diamond-cubic germanium (Fd-3m, cubic), O<sub>Ge</sub>, q = -1, S = 1/2, O displaced into an interstitial-vacancy-like configuration | DFT-HSE06 (remark: from a small supercell, whose images affect the defect strongly; rough, as an atom is too loosely held to be harmonic) | O–Ge stretching force constant for the 2 nearest Ge atoms among the neighbors of O and of its initial site: 12.1 eV/Å² | k<sub>stretch</sub>(O–Ge) for the 3rd closest Ge to O among those adjacent to it or to its initial site: 0.1 eV/Å² | O–Ge stretching force constant for the 4th nearest Ge among the neighbors of O and of its initial site: 0.2 eV/Å²